In4Se3 (Pnnm) was studied in r2SCANh, where its formation enthalpy equals -0.59 eV/atom.
Within DFT-PBEsol, ScHfSn (P4/nmm) is found to have a net magnetic moment μ of 0.00 μB/atom.
Within r2SCAN+rVV10, magnesium beryllium telluride (MgBe2Te3) (Cmc2_1) (temperature: 300) is found to have a max. principal κL (300 K, BTE, r2SCAN) of 17.89 W/(m·K), a Tr(κL)/3 of the isotopically pure material at room temperature (BTE, r2SCAN functional) of 19.80 W/(m·K), a relative weight of four-phonon processes in the scattering of heat-conducting phonons at room temperature (r2SCAN Boltzmann transport) of 12.0 %, a MFP below which phonons contribute 50% of κ_lat at room temperature (r²SCAN, BTE) of 119.2 nm, a lattice thermal conductivity along the a axis at room temperature from the Boltzmann transport equation with r2SCAN of 15.28 W/(m·K) and a lattice thermal conductivity along the b axis at room temperature (BTE, r2SCAN) of 16.91 W/(m·K).
cesium nitrate (Pmmn) was studied in HSE06+D3, where its HSE06 frequency of the strongest IR mode equals 1420 cm-1, its integrated molar absorption coefficient of the strongest IR line at the HSE06 level equals 1074 km/mol per formula unit, its total IR intensity per unit volume (HSE06) equals 25.70 km/mol per Å³, its HSE06-calculated ratio of the strongest infrared line's strength to the summed strength of all lines equals 48 % and its ω_max(Γ) in HSE06 without LO-TO splitting equals 1487 cm-1.